Simulation summary

Crystal, Space group, System, Method, Result, lab value
Mn3Pd7, "C2/m, No. 12", (10-1) surface plane, r2SCAN, work function φ 4.42 eV, -
Ti(CO3)2, P21/c, -, r2SCAN, shear modulus of elasticity 27 GPa; E 65 GPa, -
CsMg2P3O10, "Pbcn, No. 60", -, DD-r2SCANH with spin-orbit coupling, DD-r²SCANH Eg(min. direct) − Eg(fundamental) 0.00 eV, -
Ca2SnO4, "Fd-3m, No. 227", -, HSE06, theoretical min. direct gap 3.84 eV; crystallographic density Dx 4.36 g cm⁻³; decomposition energy ΔEd (compound minus competing phases) 108 meV/atom, Ca2SnO4 (Pbam): band gap = 5.05 eV